## amorphous oxide with a metal composition of In:Ga:Zn = 1:1:2, O atom (bonded to 1 Ga and 3 Zn at 1.86 to 2.00 Å), sample 7, generated by quenching, no defect introduced
HSE06 on r2SCAN geometries results
remark: such values missed their lab check; a learned potential made the glass
C_Q(¹⁷O): 1.68 MHz

## amorphous Ga-Zn oxide (Ga:Zn = 2:1), O atom (bonded to 3 Ga; 2.81 Å from the defect) at an O vacancy (charge 0; the missing O was bonded to 2 Ga and 1 Zn; nearest metals Zn at 1.6 Å, Ga at 1.7 Å, Ga at 2.4 Å, Ga at 3.1 Å and Ga at 3.2 Å)
HSE06 on r2SCAN geometries results
remark: such values missed their lab check; a learned potential made the glass
C_Q(¹⁷O): 5.96 MHz